amorphous HfO₂ with 6.7 F/nm², ligand transfer F* + SnCl4 → Cl* + SnFCl3, which hands Cl to a top Hf atom (originally bonded to 5 F and 1 O), surface area of 1.19 nm² per cell; r2SCAN+rVV10 (remark: one patch of a glass that a learned potential made; the surface is metastable, as it has a lower form); q_Bader(Hf, reacting atom) at the TS: 2.78 e; q_Bader(F, reacting atom) at the TS: -0.74 e; q_Bader(Sn, reacting atom) at the TS: 2.28 e; q_Bader(Cl, reacting atom) at the TS: -0.66 e
OH-terminated α-cristobalite SiO₂(101), 4.9 single SiOH/nm², reaction O-Hf(C5H5)(NMe2)2* + H → O-Hf(C5H5)(NMe2)* + HNMe2 (ligand's removal by a hydrogen atom; following O-H* + HfCp(NMe2)3 → O-Hf(C5H5)(NMe2)2* + HNMe2; the grafted Hf is bonded to one O of the surface), A = 1.63 nm² per surface cell; r2SCAN+rVV10; Bader charge of reacting Hf (TS): 2.31 e; Bader charge of reacting N (TS): -1.10 e; Bader charge of reacting H (TS): -0.09 e